Computed values

r2SCAN gives Y incorporated on the Sn sublattice adjacent to K incorporated on the Sn sublattice in tetragonal tin monoxide (charge 0, atom: K with 4 O at 2.61 to 2.66 Å, part of the defect) a ground-state q_Bader(K) of 0.80 e.